| Formula | Case | Method | Remark | Result |
|---|---|---|---|---|
| clean α-Al₂O₃(0001) | I atom (bonded to Hf) of intact adsorbed HfI4, coverage 0.73 per nm² | HSE06 ΔSCF on r2SCAN+rVV10 geometries | its lab check passed, but had no case like this; at best metastable, as a reacted form is lower | iodine 3d5/2 ionisation energy referred to the adsorbate-free surface's vacuum level after calibration against a single measured line 623.87 eV |
| bare Si(100) p(2×2) surface with tilted dimers | I atom (in I2Si; bonded to Si, and to Si of the surface; one of 2 alike) of reacted SiI4 (split into I2Si (on Si) and 2 × I (on Si)), coverage 0.85 per nm² | PBEsol ΔSCF on r2SCAN+rVV10 geometries | its lab check passed, but had no case like this; other products may be lower | iodine 3d5/2 ionisation energy referred to the adsorbate-free surface's vacuum level after calibration against a single measured line 625.06 eV |
| clean Cu(111) | I atom (bonded to Zr, and to Cu of the surface; one of 2 alike) of intact adsorbed ZrI4, coverage 1.14 per nm² | r2SCAN ΔSCF on r2SCAN+rVV10 geometries | its lab check passed, but had no case like this | I 3d5/2 binding energy (referenced to the Fermi level, calibrated to one measured line) 619.62 eV |
| dried a-SiO₂ with strained, exposed Si atoms and 1.4 free OH groups per nm² | I atom (in HfI4; bonded to Hf; one of 3 alike) of reacted HfI4 (inserted into a surface Si-O bond), coverage 0.69 per nm² | HSE06 ΔSCF on r2SCAN+rVV10 geometries | its lab check passed, but had no case like this; one small patch, and a learned potential made the glass; the surface is metastable, as it has a lower form; other products may be lower | iodine 3d5/2 ionisation energy referred to the adsorbate-free surface's vacuum level after calibration against a single measured line 625.36 eV |
| adsorbate-free CoSi₂(111) cut to expose an intact Si-Co-Si sandwich layer | I atom (bonded to Co and Si of the surface; one of 2 alike) of reacted SiH2I2 (split into SiH2 (on Co and Si) and 2 × I (on Co and Si)), coverage 0.91 per nm² | r2SCAN ΔSCF on r2SCAN+rVV10 geometries | its lab check passed, but had no case like this; other products may be lower | I 3d5/2 binding energy (referenced to the Fermi level, calibrated to one measured line) 619.39 eV |
| clean RuAl(110) surface | I atom (bonded to Hf, and to 2 Ru of the surface; one of 2 alike) of intact adsorbed HfI4, coverage 1.00 per nm² | PBEsol ΔSCF on r2SCAN+rVV10 geometries | its lab check passed, but had no case like this; partly dissociated, with a bond stretched by over 18% | I 3d5/2 binding energy (referenced to the Fermi level, calibrated to one measured line) 619.93 eV |
| gaseous trifluoroiodomethane (CF3I) | I atom (bonded to C), isolated molecule | r2SCAN ΔSCF on r2SCAN+rVV10 geometries | - | I 3d5/2 binding energy (referenced to the vacuum level, calibrated to one measured line) 627.61 eV; I 3d5/2 binding energy shift relative to I bonded to H in gas-phase HI 0.05 eV; initial-state component of the I 3d5/2 binding energy shift with respect to I bound to H in gaseous HI 0.45 eV; I 3d5/2 BE shift due to final-state effects, referenced to I bound to H in HI vapor -0.40 eV |
| p(2×2)-O/Ir(111) (0.25 ML, fcc hollow) | I atom (bonded to Hf, and to 2 Ir of the surface; one of 2 alike) of intact adsorbed HfI4, coverage 0.98 per nm² | r2SCAN ΔSCF on r2SCAN+rVV10 geometries | its lab check passed, but had no case like this; partly dissociated, with a bond stretched by over 18%; at best metastable, as a reacted form is lower; a bond of the surface opens | I 3d5/2 binding energy (referenced to the Fermi level, calibrated to one measured line) 619.39 eV |
| hydroxylated monoclinic HfO₂(1̄11) surface (2.3 terminal OH/nm², 2.3 bridging OH/nm²) | I atom (in HfI3; bonded to Hf, and to Hf of the surface; one of 2 alike) of reacted HfI4 (split into HfI3 (on Hf and O) and I (on Hf)), coverage 0.76 per nm² | PBEsol ΔSCF on r2SCAN+rVV10 geometries | its lab check passed, but had no case like this; other products may be lower | iodine 3d5/2 ionisation energy referred to the adsorbate-free surface's vacuum level after calibration against a single measured line 624.49 eV |
| gaseous silicon tetraiodide (SiI4) | I atom (bonded to Si; one of 4 alike), isolated molecule | PBEsol ΔSCF on r2SCAN+rVV10 geometries | - | I 3d5/2 binding energy (referenced to the vacuum level, calibrated to one measured line) 626.51 eV; I 3d5/2 binding energy shift relative to I bonded to H in gas-phase HI -1.05 eV |
| (0001) surface of β-Si₃N₄ with NH₂ and NH coverages of 6.0 and 6.0 nm⁻² | I atom (bonded to Ti; accepting an H bond from N; one of 4 alike) of intact adsorbed TiI4, coverage 0.67 per nm² | PBEsol ΔSCF on r2SCAN+rVV10 geometries | its lab check passed, but had no case like this; a bond of the surface opens | iodine 3d5/2 ionisation energy referred to the adsorbate-free surface's vacuum level after calibration against a single measured line 622.62 eV |